Calculated properties

Q: What does r²SCAN on HSE06 geometries give for a B–Be defect pair (B_Ga–Be_i) in alpha-GaN (charge +1, spin 1/2, about Cs symmetry, nucleus: Ga with 4 N at 1.91 to 2.11 Å and 1 Be at 2.54 Å, 3.45 Å from the atom with the most spin, mean of 2 alike) (remark: this charge is never the stable one; the isotropic part lacks core polarization; in a test radical the isotropic part was over 25% off the all-electron value)?
A: The A_iso(⁶⁹Ga) is 35.2 MHz and the axial hyperfine coupling constant b of ⁶⁹Ga (with A∥ = a + 2b) is 1.99 MHz.